Hf7O11N2 (P1)
functional: r2SCAN+rVV10
net moment: 0.00 μB/atom

monoclinic Hf2K2O5 (C2/m, No. 12)
functional: r2SCAN
net moment: 0.00 μB/atom

calcium bromapatite (Ca5P3O12Br)
functional: HSE06
net moment: 0.00 μB/atom

cubic Ga13In2Ni12Ti (F-43m, No. 216)
functional: r2SCAN+rVV10
net moment: 0.00 μB/atom

triclinic Al2CaGeO6 (P-1, No. 2)
functional: r2SCAN
net moment: 0.00 μB/atom

rocksalt magnesium telluride
functional: r2SCAN+rVV10
net moment: 0.00 μB/atom

rhombohedral Al3SiTe2 (R3m, No. 160)
functional: r2SCAN+rVV10
net moment: 0.00 μB/atom

monoclinic VBa2F6 (P2_1/c, No. 14)
functional: r2SCAN+U
remark: the magnetic order is undecided
net moment: 0.33 μB/atom

rocksalt lanthanum antimonide
functional: r2SCAN+rVV10
net moment: 0.00 μB/atom

MgBeTe2 (I-42d)
functional: HSE06+D3
net moment: 0.00 μB/atom

orthorhombic WSi2O7 (Pmma, No. 51)
functional: r2SCAN
net moment: 0.00 μB/atom

hexagonal lanthanum disilicide (LaSi2) (P6/mmm, No. 191)
functional: r2SCAN
net moment: 0.00 μB/atom

monoclinic Ni2Cu3SbO6 (C2/m, No. 12)
functional: r2SCAN+U
net moment: 0.00 μB/atom

triclinic NaSr8Cu3As7O32S (P1, No. 1)
functional: r2SCAN+U
remark: the magnetic order is undecided
net moment: 0.02 μB/atom

rhombohedral RhInNiMgO6 (R3, No. 146)
functional: r2SCAN
net moment: 0.00 μB/atom

Cu16GeB16Se15S16 (P1)
functional: r2SCANh
net moment: 0.00 μB/atom

Cs15Ca16PdI16Br32 (Cm)
functional: r2SCAN0
remark: the magnetic order is undecided
net moment: 0.01 μB/atom

monoclinic Al10GaCu3O18 (C2/m, No. 12)
functional: r2SCAN
net moment: 0.00 μB/atom

trigonal Hg6MoP13Te (P-3, No. 147)
functional: r2SCAN+rVV10
net moment: 0.00 μB/atom

monoclinic B15PN16 (C2/m, No. 12)
functional: HSE06+D3
net moment: 0.00 μB/atom

rhombohedral BiLaO3 (R-3m, No. 166)
functional: r2SCAN
net moment: 0.00 μB/atom

tetragonal Sr5O4 (P4/nmm, No. 129)
functional: r2SCAN+rVV10
net moment: 0.00 μB/atom

monoclinic Co2F5 (C2/c, No. 15)
functional: r2SCAN+U
net moment: 0.00 μB/atom

hexagonal GaInTe2 (P6_3mc, No. 186)
functional: r2SCAN+rVV10
net moment: 0.00 μB/atom